According to r²SCAN + dilute-defect thermodynamics, hexagonal pentatitanium trisilicide (P63/mcm, hexagonal) (0.2 at.% excess Si) (remark: this method missed its lab check on diffusion in compounds; a lower path may exist) has an effective Ea of diffusion by the Si vacancy mechanism at 300 °C, basal plane, sum of formation and migration energies of 7.94 eV.
At the RPBE + dilute-defect thermodynamics level, HfSi2 (Cmcm) (0.2 at.% excess Hf) (remark: the same calculation in r2SCAN missed its lab check on diffusion in compounds) shows a c-axis effective activation energy for diffusion mediated by Si vacancies at 300 °C, E_f + Em of 0.32 eV, a total effective activation energy Qc for diffusion parallel to the c axis by the Hf antisite/vacancy defect pair at 300 °C, sum of formation and migration terms of 2.48 eV and an effective diffusion activation energy, interstitial Si, c direction, 300 °C, including formation and migration contributions of 4.57 eV.
At the RPBE + dilute-defect thermodynamics level, orthorhombic yttrium monosilicide (Cmcm, orthorhombic) (0.2 at.% excess Si) (remark: the same calculation in r2SCAN missed its lab check on diffusion in compounds; a lower path may exist) shows an effective activation energy for Si vacancy-mediated diffusion along the a axis at 300 °C (formation + migration) of 7.05 eV, an apparent a-axis diffusion activation energy at 300 °C, Si antisite–vacancy complex mechanism, formation plus migration of 1.90 eV, an effective activation energy for divacancy-mediated diffusion along the a axis at 300 °C (formation + migration) of 4.99 eV and an effective diffusion activation energy Ea at 300 °C, Si self-interstitial mechanism, a direction, sum of formation and migration energies of 2.90 eV.
According to RPBE + dilute-defect thermodynamics, tetragonal ditantalum silicide (I4/mcm, tetragonal) (0.2 at.% excess Ta) (remark: the same calculation in r2SCAN missed its lab check on diffusion in compounds) has a c-axis effective activation energy for diffusion mediated by Si vacancies at 300 °C, E_f + Em of 1.76 eV, a c-axis effective activation energy for diffusion mediated by Ta vacancies at 300 °C, E_f + Em of 6.29 eV, a total effective activation energy Qc for diffusion parallel to the c axis by the Ta antisite/vacancy defect pair at 300 °C, sum of formation and migration terms of 2.21 eV, an effective activation energy for divacancy-mediated diffusion along the c axis at 300 °C (formation + migration) of 4.44 eV, an effective diffusion activation energy, interstitial Si, c direction, 300 °C, including formation and migration contributions of 7.86 eV and an effective diffusion activation energy, interstitial Ta, c direction, 300 °C, including formation and migration contributions of 7.44 eV.
According to r²SCAN + dilute-defect thermodynamics, ZrSi2 (Cmcm) (0.2 at.% excess Zr) (remark: this method missed its lab check on diffusion in compounds) has an effective activation energy for Si vacancy-mediated diffusion along the a axis at 300 °C (formation + migration) of 1.37 eV and an effective diffusion activation energy Ea at 300 °C, Si self-interstitial mechanism, a direction, sum of formation and migration energies of 4.84 eV.
At the PBEsol + dilute-defect thermodynamics level, orthorhombic hafnium monosilicide (Pnma, orthorhombic) (0.2 at.% excess Hf) (remark: the same calculation in r2SCAN missed its lab check on diffusion in compounds) shows a c-axis effective activation energy for diffusion mediated by Si vacancies at 300 °C, E_f + Em of 3.84 eV, a total effective activation energy Qc for diffusion parallel to the c axis by the Hf antisite/vacancy defect pair at 300 °C, sum of formation and migration terms of 3.53 eV and an effective diffusion activation energy, interstitial Si, c direction, 300 °C, including formation and migration contributions of 8.27 eV.
At the r²SCAN + dilute-defect thermodynamics level, tetragonal diplatinum silicide (I4/mmm, tetragonal) (0.2 at.% excess Si) (remark: this method missed its lab check on diffusion in compounds; a lower path may exist) shows an effective Ea of diffusion by the Si vacancy mechanism at 300 °C, basal plane, sum of formation and migration energies of 6.04 eV, an apparent basal-plane diffusion activation energy at 300 °C, Pt antisite–vacancy complex mechanism, formation plus migration of 11.19 eV and an apparent basal-plane diffusion activation energy at 300 °C, Si antisite–vacancy complex mechanism, formation plus migration of 0.74 eV.
According to PBEsol + dilute-defect thermodynamics, TiSi2 (Cmcm) (0.2 at.% excess Si) (remark: the same calculation in r2SCAN missed its lab check on diffusion in compounds) has a c-axis effective activation energy for diffusion mediated by Si vacancies at 300 °C, E_f + Em of 1.85 eV and an effective diffusion activation energy, interstitial Si, c direction, 300 °C, including formation and migration contributions of 4.77 eV.